r²SCAN gives Ce2PoO2 (space group I4/mmm, no. 139) a NV (300 K) of 1.2e+20 per cm³, a valence-band separation Ev1 − Ev2 within the VBM spin channel of 0.19 eV and a depth of the opposite-spin valence-band top below the VBM of 1.10 eV. r2SCAN+U+rVV10 predicts that RbKV2Cl8 (space group R-3, no. 148) has a NV (300 K) of 8.6e+20 per cm³, a valence-band separation Ev1 − Ev2 within the VBM spin channel of 0.00 eV and a depth of the opposite-spin valence-band top below the VBM of 1.70 eV. r²SCAN predicts that Eu3Sb5O12 (space group I-43m) has a NV (300 K) of 6e+20 per cm³, a valence-band separation Ev1 − Ev2 within the VBM spin channel of 0.00 eV and a depth of the opposite-spin valence-band top below the VBM of 0.13 eV. r²SCAN gives RaPu(PO4)2 (space group C2/c) a NV (300 K) of 9.8e+20 per cm³, a valence-band separation Ev1 − Ev2 within the VBM spin channel of 0.00 eV and a depth of the opposite-spin valence-band top below the VBM of 0.37 eV. r2SCAN+U gives Ni(SO4)2 (space group R3) a NV (300 K) of 8.9e+20 per cm³, a valence-band separation Ev1 − Ev2 within the VBM spin channel of 0.00 eV and a depth of the opposite-spin valence-band top below the VBM of 0.07 eV. r2SCAN+rVV10 gives CsZnCrTe3 (space group P21/m) a NV (300 K) of 1.4e+19 per cm³, a valence-band separation Ev1 − Ev2 within the VBM spin channel of 0.05 eV and a depth of the opposite-spin valence-band top below the VBM of 0.16 eV. r2SCAN+U predicts that Gd5V2O12 (space group C2, no. 5) has a NV (300 K) of 1.9e+20 per cm³, a valence-band separation Ev1 − Ev2 within the VBM spin channel of 1.00 eV and a depth of the opposite-spin valence-band top below the VBM of 1.03 eV. r2SCAN+U gives Eu2Mn(BO3)2 (space group C2/m, no. 12) a NV (300 K) of 1.1e+21 per cm³, a valence-band separation Ev1 − Ev2 within the VBM spin channel of 0.00 eV and a depth of the opposite-spin valence-band top below the VBM of 2.48 eV. r2SCAN+U predicts that RbUF5 (space group P21/c, no. 14) has a NV (300 K) of 1.2e+21 per cm³ and a valence-band separation Ev1 − Ev2 within the VBM spin channel of 0.00 eV. r2SCAN+rVV10 predicts that C13H11NNiO6 (space group P-1, no. 2) has a NV (300 K) of 1.7e+21 per cm³ and a valence-band separation Ev1 − Ev2 within the VBM spin channel of 0.08 eV. r2SCAN+U+rVV10 gives RbMgFe2Br8 (space group P1) a NV (300 K) of 2.4e+20 per cm³, a valence-band separation Ev1 − Ev2 within the VBM spin channel of 0.86 eV and a depth of the opposite-spin valence-band top below the VBM of 0.60 eV. r2SCAN+U+rVV10 gives CsMn2GeCl8 (space group P-3, no. 147) a NV (300 K) of 8.6e+20 per cm³, a valence-band separation Ev1 − Ev2 within the VBM spin channel of 0.90 eV and a depth of the opposite-spin valence-band top below the VBM of 0.58 eV. r2SCAN+rVV10 predicts that K3NpPu3Se8 (space group R-3m, no. 166) has a NV (300 K) of 4.5e+19 per cm³, a valence-band separation Ev1 − Ev2 within the VBM spin channel of 0.02 eV and a depth of the opposite-spin valence-band top below the VBM of 1.33 eV. r2SCAN+U gives La4MnSi3O13 (space group P63, no. 173) a NV (300 K) of 1.3e+21 per cm³, a valence-band separation Ev1 − Ev2 within the VBM spin channel of 0.00 eV and a depth of the opposite-spin valence-band top below the VBM of 0.65 eV. r²SCAN predicts that Eu2GeRuO8 (space group P1) has a NV (300 K) of 4.3e+20 per cm³, a valence-band separation Ev1 − Ev2 within the VBM spin channel of 0.07 eV and a depth of the opposite-spin valence-band top below the VBM of 0.73 eV. r2SCAN+U gives MgMnTi(PO4)3 (space group Cc) a NV (300 K) of 9e+19 per cm³, a valence-band separation Ev1 − Ev2 within the VBM spin channel of 0.24 eV and a depth of the opposite-spin valence-band top below the VBM of 0.97 eV.